| formula | system | functional | remark | result |
|---|---|---|---|---|
| amorphous In-Ga-Zn-O (In:Ga:Zn = 1:3:6) | Zn atom (neighbours O at 1.95, 1.96 and 1.97 Å; H at 1.64 Å; nearest metal Zn at 2.77 Å; 1.64 Å from the defect) at interstitial H (charge -1; as H on metal; nearest metals Zn at 1.6 Å, Zn at 1.7 Å, Ga at 2.3 Å, Zn at 2.9 Å and Zn at 3.0 Å) | LAK on r2SCAN geometries | such values missed their lab check; a learned potential made the glass; usually not the lowest form at this charge | electric quadrupole interaction constant C_Q(⁶⁷Zn) 19.3 MHz; EFG asymmetry parameter η 0.35 |
| amorphous gallium zinc oxide with an atomic Ga:Zn ratio of 1:2 | Zn atom (bonded to 5 O; to 4 O without the defect; 3.72 Å from the defect) at interstitial H (charge -1; as H on metal; nearest metals Zn at 1.6 Å, Zn at 1.6 Å, Zn at 2.6 Å, Zn at 2.8 Å and Zn at 3.5 Å) | LAK on r2SCAN geometries | such values missed their lab check; a learned potential made the glass; usually not the lowest form at this charge; includes a lasting rearrangement of the glass | electric quadrupole interaction constant C_Q(⁶⁷Zn) 41.1 MHz |
| amorphous In-Ga-Zn-O (In:Ga:Zn = 1:1:2) | Zn atom (bonded to 4 O; 3.78 Å from the defect) at an O vacancy holding one H (charge +1; as H on metal; the missing O was bonded to 1 In, 1 Ga and 2 Zn; nearest metals Zn at 2.0 Å, Zn at 2.0 Å, In at 2.2 Å, Ga at 2.5 Å and Zn at 3.4 Å) | LAK on r2SCAN geometries | such values missed their lab check; a learned potential made the glass | electric quadrupole interaction constant C_Q(⁶⁷Zn) -20.0 MHz |
| amorphous InGaZnO4 with a low mass density of 5.53 g cm⁻³ | Zn atom (bonded to 4 O; 3.16 Å from the defect) at an O vacancy holding one H (charge -1; as H on metal; the missing O was bonded to 2 In and 1 Ga; nearest metals In at 1.9 Å, Ga at 1.9 Å, In at 2.1 Å, Zn at 3.9 Å and Zn at 3.9 Å) | LAK on r2SCAN geometries | such values missed their lab check; a learned potential made the glass; metals trap two of the electrons, and in HSE06 such forms are almost never as stable as charge +1 | electric quadrupole interaction constant C_Q(⁶⁷Zn) -8.5 MHz |
| amorphous indium zinc oxide with an atomic In:Zn ratio of 1:3 | Zn atom (bonded to 5 O; to 4 O without the defect; 2.72 Å from the defect) at interstitial H (charge -1; as a hydroxyl; nearest metals Zn at 2.3 Å, Zn at 2.4 Å, Zn at 2.5 Å, Zn at 2.7 Å and Zn at 2.9 Å) | r2SCAN | such values missed their lab check; a learned potential made the glass; it may ionize in a larger cell; metals trap two of the electrons, and in HSE06 such forms are almost never as stable as charge +1; includes a lasting rearrangement of the glass; the sign means little, as η is near 1 | electric quadrupole interaction constant C_Q(⁶⁷Zn) 14.1 MHz; EFG asymmetry parameter η 0.92 |
| amorphous In-Ga-Zn oxide (In:Ga:Zn = 2:1:1) | Zn atom (bonded to 4 O; 3.92 Å from the defect) at interstitial H (charge -1; as H on metal; nearest metals Ga at 1.6 Å, In at 2.1 Å, Ga at 2.9 Å, Ga at 3.3 Å and Ga at 3.7 Å) | HSE06 on r2SCAN geometries | such values missed their lab check; a learned potential made the glass; usually not the lowest form at this charge; includes a lasting rearrangement of the glass | electric quadrupole interaction constant C_Q(⁶⁷Zn) 20.6 MHz |
| amorphous In-Ga-Zn oxide (In:Ga:Zn = 1:1:4) | Zn atom (neighbours O at 2.02, 2.04, 2.08, 2.13, 2.35 and 2.36 Å; nearest metal Zn at 2.71 Å; 2.47 Å from the defect) at interstitial H (charge +1; as a hydroxyl; nearest metals Zn at 2.4 Å, Zn at 2.4 Å, Zn at 2.5 Å, Zn at 2.7 Å and Zn at 2.8 Å) | r2SCAN | such values missed their lab check; a learned potential made the glass | electric quadrupole interaction constant C_Q(⁶⁷Zn) -16.7 MHz; EFG asymmetry parameter η 0.23 |
| amorphous In-Ga-Zn-O (In:Ga:Zn = 3:1:1) | Zn atom (bonded to 5 O at 1.92 to 2.35 Å), defect-free quenched configuration #2 | r2SCAN with semicore states | such values missed their lab check; a learned potential made the glass | electric quadrupole interaction constant C_Q(⁶⁷Zn) -25.7 MHz |